Calculated properties

## rhombohedral HfZr₃S₈ in R3̄m, No. 166
HSE06+D3 results
energy of mixing from HfS2 and ZrS2 in the R-3m structure: 0.817 meV/atom